Computed values

Q: What does LAK on r2SCAN geometries give for an In atom (bonded to 6 O; 2.61 Å from the defect) at interstitial H (charge +1; as a hydroxyl; nearest metals Zn at 2.4 Å, Zn at 2.5 Å, In at 2.6 Å, Zn at 2.6 Å and Zn at 3.0 Å) in amorphous oxide of In and Zn in the atomic ratio 2:1 (remark: such values missed their lab check, which had only other elements; a learned potential made the glass; the sign means little, as η is near 1)?
A: The ¹¹⁵In quadrupole coupling C_Q (eQV_zz/h) is 126 MHz.

Q: What does TASK give for an Al vacancy near the interface of Al2O3 on Al0.25Ga0.75N(0001) (3.4 Å into the Al0.25Ga0.75N from interface 1, the Ga face, (0001), of Al0.25Ga0.75N against Al2O3, at a site bonded to 4 N) (remark: one site in one model; one charge is only metastable; the defect moves or rebonds away from this site; the same calculation in HSE06 missed its lab check)?
A: The Fermi level position above the Al0.25Ga0.75N VBM where the stable charge state changes between +4 and +3 is -0.77 eV.

Task: estimate the r2SCAN+rVV10 result for near-interfacial V_O in an amorphous La2O3/SiO2 bilayer, both layers amorphous (1.2 Å into the amorphous SiO2 from interface 1, total charge 0, reaction: Si-Si + H2O → Si-OH + H-Si) (remark: one path at one site in one model; not checked against measurements).
Answer: final-state energy, EFS, with the bare neutral site and H2O in the gas phase as the energy zero -1.96 eV

Task: estimate the PBEsol on HSE06 geometries result for a Zn_{Al}-C_{Al} pair in α-aluminum oxide (charge +3, spin 3/2, about C3 symmetry, nucleus: C with 3 O at 1.29 Å, part of the defect, 2.86 Å from the atom with the most spin) (remark: a state with opposed spins is lower; the ground state is unsure).
Answer: isotropic HFCC for ¹³C 0.06 MHz, b(¹³C) (where A∥ = a + 2b) 0.22 MHz and net spin within the atom's Voronoi cell 0.002 electrons

Q: What does rev-vdW-DF2 give for the AlH(CH3) adsorbate on the NiAl(110) slab with mixed Al–Ni termination and a pre-existing adlayer of 5.3 CH3 units per nm² (0.94 nm² surface supercell)?
A: The minimum adsorbate–surface Al–Ni distance is 2.32 angstrom, the minimum Al(ads)-Al(surf) bond distance is 2.82 angstrom, the minimum adsorbate–surface H–Ni distance is 1.56 angstrom, the intramolecular Al–C bond length of the adsorbed species is 1.96 angstrom, the intramolecular C–H bond length of the adsorbed species is 1.10 angstrom and the intramolecular Al–H bond length of the adsorbed species is 1.89 angstrom.

Task: estimate the r2SCAN+rVV10 result for a Ga atom (in C2H6Ga; bonded to H and C, and to 2 O of the surface) of the adsorbed product of the step O-GaEt2* → O-GaHEt* + CH2=CH2 (earlier: GaEt3 binds at O-H and loses Et as C2H6) on α-cristobalite SiO2(101) surface with 4.9 single silanol groups per nm² (0.61 nm⁻² coverage) (remark: the product may have lower forms).
Answer: Ga-H bond distance 1.56 angstrom, Ga-C bond distance 1.95 angstrom, shortest Ga(adsorbate)–O(surface) bond length 1.84 angstrom, Ga-O bond length to surface (max) 2.19 angstrom and Δz above the uppermost heavy atom of the adsorbate-free surface 1.0 angstrom

Q: What does HSE06 hybrid DFT give for antimony on the silicon site near the SiO2/Si3N4 interface (interface 2, depth 1.3 Å into a-SiO2, CN(N) = 1, CN(O) = 3) (remark: one site in one model; this method missed its lab check)?
A: The vertical transition level relative to the a-Si3N4 valence band maximum, q = +1 → 0 is 2.11 eV, the relaxation energy after the vertical transition from charge +1 to 0 is 1.82 eV and the offset ΔQ of the potential energy minima in the configuration coordinate diagram, +1/0 is 4.7 amu^½ Å.

Q: What does PBEsol on HSE06 geometries give for a S_{N}-S_{N} pair in 2H-aluminum nitride (charge -1, spin 1/2, about Cs symmetry, nucleus: N with 4 Al at 1.85 to 1.91 Å, 3.25 Å from the atom with the most spin)?
A: The ¹⁴N isotropic hyperfine coupling constant is 31.0 MHz, the ¹⁴N anisotropic hyperfine constant b (A∥ = a + 2b) is 1.84 MHz, the ¹⁴N quadrupole coupling constant e²qQ/h is -0.12 MHz and the net spin within the atom's Voronoi cell is 0.055 electrons.